DFT results

We ran HSE06-D3(BJ) on r2SCAN+rVV10 geometries on a 5-layer stack of MoS2 in AbA BcB CbC AcA CbC stacking (sites lettered from the bottom, anions in capitals) (remark: not checked against measurements) and found that its out-of-plane potential difference (top minus bottom, in vacuum) is -49.8 mV and its out-of-plane polarization P_2D (positive upward) is -0.441 pC/m.
We ran HSE06-D3(BJ) on r2SCAN+rVV10 geometries on a 5-layer stack of WSe2 in AbA CaC BcB CaC AcA stacking (anion positions in capital letters, lowest atomic plane first) (remark: not checked against measurements) and found that its out-of-plane potential difference (top minus bottom, in vacuum) is 45.1 mV and its out-of-plane polarization P_2D (positive upward) is 0.399 pC/m.
We ran HSE06-D3(BJ) on r2SCAN+rVV10 geometries on a 5-layer stack of GaSe in AbbA BccB CaaC AbbA BccB stacking (sites lettered from the bottom, anions in capitals) (remark: not checked against measurements) and found that its out-of-plane potential difference (top minus bottom, in vacuum) is -62.1 mV and its out-of-plane polarization P_2D (positive upward) is -0.550 pC/m.
We ran HSE06-D3(BJ) on r2SCAN+rVV10 geometries on a bilayer of WSSe (Se-W-S from the bottom) on MoSe2 in AbA CaC stacking (sites lettered from the bottom, anions in capitals, strained to a common lattice) (remark: not checked against measurements) and found that its out-of-plane potential difference (top minus bottom, in vacuum) is -669.3 mV.